With HSE06, we obtain for K₂VO(O₂)₂F [Pnma, #62] a calculated smallest direct band-gap energy E_g,dir of 4.47 eV.